Calculated properties

We ran r²SCAN on Ti5PdTe10 (Cm) and found that its net magnetic moment is 0.00 μB/atom. When Cd3Nb4Ta5P6S6 (P-62m) is calculated with r²SCAN, the net magnetic moment is 0.00 μB/atom. When TaCuLiKS4 (Ama2) is calculated with r²SCAN, the net magnetic moment is 0.00 μB/atom. When Ba2Ir3O8 (C2/m) is calculated with r²SCAN, the net magnetic moment is 0.00 μB/atom. When Hf6C2N5 (R-3m) is calculated with r²SCAN, the net magnetic moment is 0.00 μB/atom. When Ba5Ge3 (I4/mcm) is calculated with r²SCAN, the net magnetic moment is 0.00 μB/atom. When Hf2KGeTe2 (P-3m1) is calculated with r2SCAN+rVV10, the net magnetic moment is 0.00 μB/atom. When Tm2CS (R-3m) is calculated with r2SCAN+rVV10 (remark: 4f moments left out), the net magnetic moment is 0.00 μB/atom. When ZrSc2Y2GdO12 (P1) is calculated with r²SCAN (remark: the magnetic order is undecided), the net magnetic moment is 0.39 μB/atom. When V4Ta4CrSr7O24 (Cmm2) is calculated with HSE06, the net magnetic moment is 0.00 μB/atom. We ran r²SCAN on WMoO6 (R3) and found that its net magnetic moment is 0.00 μB/atom. When AlY4N3 (P63/mmc) is calculated with r²SCAN, the net magnetic moment is 0.00 μB/atom. When silicon(II) chloride (Pnma) is calculated with r2SCAN+rVV10, the net magnetic moment is 0.00 μB/atom. When germanium (R-3m) is calculated with r2SCAN+rVV10, the net magnetic moment is 0.00 μB/atom. When S3O7 (P1) is calculated with r²SCAN, the net magnetic moment is 0.00 μB/atom. When BiSb2O6 (C2/c) is calculated with r²SCAN, the net magnetic moment is 0.00 μB/atom. We ran r²SCAN on ZnB6N6 (P31m) and found that its net magnetic moment is 0.00 μB/atom. When BaSr3In2O6Cl2 (P21) is calculated with r²SCAN, the net magnetic moment is 0.00 μB/atom. When Co2Mg3 (P4/mbm) is calculated with r²SCAN, the net magnetic moment is 0.60 μB/atom. When 2H-tin(IV) sulfide (P-3m1) is calculated with HSE06+D3, the net magnetic moment is 0.00 μB/atom. When Mg15Sr32SiP32 (Cm) is calculated with LAK, the net magnetic moment is 0.00 μB/atom. When Hf2Zr5InC6Bi (P3m1) is calculated with r²SCAN, the net magnetic moment is 0.00 μB/atom. When Ba3Ge4Te (R3c) is calculated with r2SCAN+rVV10, the net magnetic moment is 0.00 μB/atom. We ran GGA-PBEsol on TiThO4 (I41/a) and found that its net magnetic moment is 0.00 μB/atom. When Al7Co2Fe2 (C2/m) is calculated with r²SCAN, the net magnetic moment is 0.46 μB/atom. When SnSrAs2 (Fdd2) is calculated with r2SCANh, the net magnetic moment is 0.00 μB/atom. We ran r2SCAN+rVV10 on YCa2N2 (R-3m) and found that its net magnetic moment is 0.00 μB/atom. When ordered Mg0.5Zn0.5PSe3 (P21) is calculated with r2SCAN+rVV10, the net magnetic moment is 0.00 μB/atom. We ran r²SCAN on Sm2MgHfO6 (P21/c) (remark: 4f moments left out) and found that its net magnetic moment is 0.00 μB/atom. When Sn6GaCa7KTe7O42 (P1) is calculated with r2SCAN+rVV10, the net magnetic moment is 0.00 μB/atom. We ran HSEsol on NaCsTe (P4/nmm) and found that its net magnetic moment is 0.00 μB/atom. We ran r²SCAN on Ru2Ca2BaO7 (Cmc21) (remark: the magnetic order is undecided) and found that its net magnetic moment is 0.33 μB/atom.